Simulation summary

[PBEsol on r2SCAN geometries] VN (P-6m2, #187), migration of the zinc interstitial (remark: not checked against measurements): migration energy for three-dimensional diffusion = 2.53 eV, solution energy at the highest saddle point, relative to bulk Zn = 12.37 eV
[optB86b-vdW on r2SCAN geometries] ZrC (Fm-3m), Sb migration by the vacancy mechanism, on C's site, paired with a vacancy of C (remark: not checked against measurements; activation energies built on it missed their lab check): migration energy for three-dimensional diffusion = 3.47 eV, energy of the highest solute–vacancy exchange transition state above the lowest-energy solute–vacancy pair = 2.98 eV
[PBEsol on r2SCAN geometries] V₂N (P-31m, #162), migration of the sodium interstitial (remark: not checked against measurements): migration energy in the (001) plane = 0.79 eV, migration energy for three-dimensional diffusion = 1.68 eV, solution energy at the highest saddle point, relative to bulk Na = 8.20 eV
[RPBE] diffusion of the pair of substitutional Zr and a vacancy on Ru sites in bulk CsCl-type RuAl (remark: not checked against measurements): diffusion barrier = 2.33 eV
[RPBE] diffusion of the Ru vacancy along the coincidence interface of RuAl(110) with O-terminated α-quartz SiO2(0001), 10:6 coincidence cell, rotation angle 0°, SiO₂ strained by 1.1% and -1% (remark: the same calculation in r2SCAN missed its lab check; an idealized interface; not relaxed in its magnetic state; the interface was relaxed in a higher electronic state): migration energy barrier in the [001] direction = 4.78 eV
[r²SCAN] Ni₂Si (Pnma, #62), vacancy-mediated migration of potassium, replacing nickel, paired with a nickel vacancy, b the shortest and c the longest axis (remark: not checked against measurements; an upper bound; activation energies built on it missed their lab check): diffusion barrier along [010] = 1.96 eV, upper bound on the 3D migration barrier = 2.01 eV, energy of the highest solute–vacancy exchange transition state above the lowest-energy solute–vacancy pair = 1.89 eV
[optB86b-vdW on r2SCAN geometries] NbAl₃ (I4/mmm, #139), vacancy-mediated migration of germanium, substitutional on the Al site, paired with V_Al (remark: not checked against measurements; activation energies built on it missed their lab check): migration energy in the (001) plane = 1.01 eV, upper bound on the 3D migration barrier = 1.32 eV, energy of the highest solute–vacancy exchange transition state above the lowest-energy solute–vacancy pair = 0.83 eV
[optB86b-vdW on r2SCAN geometries] ZrSi2 (Cmcm), Ni migration by the vacancy mechanism, on Si's site, paired with a vacancy of Si, axes c < a < b (remark: not checked against measurements; activation energies built on it missed their lab check): diffusion barrier along [001] = 0.92 eV, upper estimate of the hopping barrier for two-dimensional migration within the (010) plane = 1.05 eV, upper bound on the 3D migration barrier = 1.73 eV, energy of the highest solute–vacancy exchange transition state above the lowest-energy solute–vacancy pair = 0.89 eV
[RPBE] diffusion of the interstitial H along the coincidence interface of C54 TiSi2(001) with Ta-terminated WC-type TaN(0001), matched at 7:19 surface cells, rotated by 4.2°, TaN strained by -1.2% and -1.8%, with a the shortest axis and c the longest (remark: the same calculation in r2SCAN missed its lab check; an idealized interface; not relaxed in its magnetic state): migration energy barrier in the [110] direction = 0.72 eV, migration energy in the plane, orthogonal to [110] = 0.72 eV, lowest activation energy for migration along the boundary minus that in the bulk = 0.33 eV, migration barrier in the easiest direction minus the bulk's, plus the segregation energy = -0.31 eV
[RPBE on r2SCAN geometries] Ta₂AlC (P6₃/mmc, #194), vacancy-mediated migration of indium, substitutional on the Al site, paired with V_Al (remark: not checked against measurements; activation energies built on it missed their lab check): migration energy in the (001) plane = 0.64 eV, energy of the highest solute–vacancy exchange transition state above the lowest-energy solute–vacancy pair = 0.55 eV
[optB86b-vdW on r2SCAN geometries] RuTi (Pm-3m, #221), vacancy-mediated migration of palladium, substitutional on the Ru site, paired with V_Ru (remark: not checked against measurements; an upper bound; activation energies built on it missed their lab check): migration energy for three-dimensional diffusion = 3.89 eV, energy of the highest solute–vacancy exchange transition state above the lowest-energy solute–vacancy pair = 3.49 eV
[RPBE] diffusion of the pair of substitutional W and a vacancy on Al sites along the (112)[1-10] symmetric tilt grain boundary in θ-CuAl2 (remark: not checked against measurements; the defect's lowest form includes an antisite, and might come apart; a path might leave an antisite behind; may depend on the cell's width; a lower path may exist): migration energy barrier in the [1-10] direction = 2.09 eV, migration energy barrier in the [11-1] direction = 2.09 eV, lowest activation energy for migration along the boundary minus that in the bulk = 1.03 eV, migration barrier in the easiest direction minus the bulk's, plus the segregation energy = -0.24 eV
[RPBE on r2SCAN geometries] HfB₂ (P6/mmm, #191), vacancy-mediated migration of niobium, substitutional on the Hf site, paired with V_Hf (remark: not checked against measurements; activation energies built on it missed their lab check): migration energy in the (001) plane = 6.79 eV, upper bound on the 3D migration barrier = 8.55 eV, energy of the highest solute–vacancy exchange transition state above the lowest-energy solute–vacancy pair = 6.79 eV
[optB86b-vdW on r2SCAN geometries] TaN (P-62m, #189), vacancy-mediated migration of nickel, substitutional on the Ta site, paired with V_Ta (remark: not checked against measurements; activation energies built on it missed their lab check): diffusion barrier along [001] = 3.32 eV, upper estimate of the hopping barrier for two-dimensional migration within the (001) plane = 3.82 eV, upper bound on the 3D migration barrier = 3.92 eV, energy of the highest solute–vacancy exchange transition state above the lowest-energy solute–vacancy pair = 0.85 eV
[r²SCAN] Ta5N6 (P63/mcm), Ga migration by the interstitial mechanism (remark: not checked against measurements; the ideal crystal is unstable in this method; may be a little too low, as the path may rely on the cell's periodic images): migration energy in the (001) plane = 3.64 eV, upper bound on the 3D migration barrier = 6.02 eV, solution energy at the highest saddle point, relative to bulk Ga = 6.86 eV
[optB86b-vdW on r2SCAN geometries] NbSi₂ (P6₂22, #180), migration of the iron interstitial (remark: not checked against measurements): diffusion barrier along [001] = 2.27 eV, migration energy for three-dimensional diffusion = 2.46 eV, solution energy at the highest saddle point, relative to bulk Fe = 3.59 eV